Simulation summary

r²SCAN gives BaGe<sub>3</sub>Pd (I4mm) a mass per unit volume of 7.03 g/cm3, a decomposition energy (negative if stable) of -39 meV/atom, an energy of cohesion of 4.14 eV/atom and a density of states at the Fermi energy of 0.35 per eV per atom. r2SCAN+rVV10 predicts that AlFO (P-3) (spin polarisation off) has a mass per unit volume of 3.54 g/cm3 and an energy of cohesion of 6.03 eV/atom. r²SCAN gives B<sub>2</sub>OsY (Pnma) (spin polarisation off) a mass per unit volume of 10.03 g/cm3, an energy of cohesion of 6.78 eV/atom and a density of states at the Fermi energy of 0.36 per eV per atom. r²SCAN predicts that NiSiYb (Pnma) has a mass per unit volume of 8.81 g/cm3, a decomposition energy (negative if stable) of -21 meV/atom, an energy of cohesion of 4.49 eV/atom and a density of states at the Fermi energy of 1.00 per eV per atom. vdW-DF-cx gives O<sub>6</sub>Pb<sub>3</sub>W (R3) a mass per unit volume of 9.68 g/cm3 and a decomposition energy (negative if stable) of 41 meV/atom. r2SCAN+U predicts that Na3CrO4 (I-42m) has a mass per unit volume of 2.64 g/cm3. r²SCAN predicts that AgLaTe<sub>2</sub> (P-3m1) has a mass per unit volume of 6.60 g/cm3, a decomposition energy (negative if stable) of 84 meV/atom and an energy of cohesion of 3.98 eV/atom. r2SCAN+rVV10 predicts that Ag2CuPS4 (Pmn21) has a mass per unit volume of 4.66 g/cm3, a decomposition energy (negative if stable) of 18 meV/atom and an energy of cohesion of 3.57 eV/atom. r²SCAN predicts that Cs<sub>2</sub>F<sub>6</sub>NaRu (Fm-3m) has a mass per unit volume of 4.99 g/cm3, a decomposition energy (negative if stable) of -9 meV/atom and an energy of cohesion of 4.05 eV/atom. GGA-PBE predicts that LiRhPtAl4 (P4/mmm) has a mass per unit volume of 6.37 g/cm3, an energy of cohesion of 4.57 eV/atom and a density of states at the Fermi energy of 0.40 per eV per atom. r²SCAN gives AgO<sub>3</sub>Pd (Cmmm) a mass per unit volume of 7.40 g/cm3, a decomposition energy (negative if stable) of 12 meV/atom, an energy of cohesion of 3.46 eV/atom and a density of states at the Fermi energy of 0.41 per eV per atom. r²SCAN predicts that B<sub>3</sub>BiCd<sub>4</sub>O<sub>10</sub> (Cm) has a mass per unit volume of 6.43 g/cm3, a decomposition energy (negative if stable) of 2 meV/atom and an energy of cohesion of 4.84 eV/atom. r²SCAN predicts that AgNa<sub>2</sub>Sb (Cmcm) has a mass per unit volume of 4.36 g/cm3, a decomposition energy (negative if stable) of -49 meV/atom and an energy of cohesion of 2.34 eV/atom. r2SCAN+rVV10 predicts that LiSiN (P63mc) has a mass per unit volume of 2.53 g/cm3, a decomposition energy (negative if stable) of 306 meV/atom and an energy of cohesion of 4.44 eV/atom. r2SCAN+rVV10 predicts that CaEu<sub>2</sub>H<sub>6</sub> (I4/mmm) has a mass per unit volume of 4.61 g/cm3, a decomposition energy (negative if stable) of 41 meV/atom, an energy of cohesion of 3.00 eV/atom and a density of states at the Fermi energy of 0.46 per eV per atom. r²SCAN predicts that CsZr2AsTe2 (P63/mmc) (no spin) has a mass per unit volume of 6.11 g/cm3, an energy of cohesion of 4.48 eV/atom and a density of states at the Fermi energy of 0.31 per eV per atom.